Simulation summary

HSE06 predicts that GaAl3P3As [R3m] has a C13 of 43.34 GPa, a C33 of 172.2 GPa, a C44 of 44.79 GPa, a Poisson's ratio (Hill) of 0.255, an estimated Vickers hardness (empirical correlation) of 7.613 GPa and a polycrystalline P-wave velocity of 6.993 km/s.

r²SCAN gives tetragonal SnHgK2Se4 [I-42m, No. 121] a C13 of 9.33 GPa, a C33 of 67.53 GPa, a C44 of 9.59 GPa, a Poisson's ratio (Hill) of 0.262, a polycrystalline P-wave velocity of 2.798 km/s and a transverse elastic wave velocity in the polycrystal of 1.590 km/s.

AM05 gives rhombohedral KHBr2 [R-3m, No. 166] a C13 of 7.00 GPa, a C33 of 17.54 GPa, a C44 of 1.05 GPa, a Poisson's ratio (Hill) of 0.407, a polycrystalline P-wave velocity of 2.177 km/s and a transverse elastic wave velocity in the polycrystal of 0.863 km/s.

PBEsol predicts that rhombohedral strontium zinc oxide [R-3m, No. 166] has a C13 of 51.18 GPa, a C33 of 189.3 GPa, a C44 of 4.22 GPa and a Poisson's ratio (Hill) of 0.395.

LDA gives trigonal AlBN2 [P3m1, No. 156] a C13 of 107.4 GPa, a C33 of 660.3 GPa, a C44 of 133.0 GPa, a Poisson's ratio (Hill) of 0.244, an estimated Vickers hardness (empirical correlation) of 24.03 GPa and a polycrystalline P-wave velocity of 11.71 km/s.

PBEsol predicts that trigonal Ca3SeTe2 [P-3m1, No. 164] has a C13 of 29.94 GPa, a C33 of 71.92 GPa, a C44 of 35.58 GPa, a Poisson's ratio (Hill) of 0.237, a polycrystalline P-wave velocity of 4.335 km/s and a transverse elastic wave velocity in the polycrystal of 2.545 km/s.

r²SCAN predicts that trigonal Sn2SrTe3 [P-3m1, No. 164] has a C13 of 30.48 GPa, a C33 of 63.80 GPa, a C44 of 38.27 GPa, a Poisson's ratio (Hill) of 0.242, a polycrystalline P-wave velocity of 3.609 km/s and a transverse elastic wave velocity in the polycrystal of 2.106 km/s.

r²SCAN+D3(BJ) gives trigonal AlGa7S8 [P3m1, No. 156] a C13 of 9.64 GPa, a C33 of 35.87 GPa, a C44 of 9.75 GPa and a Poisson's ratio (Hill) of 0.239.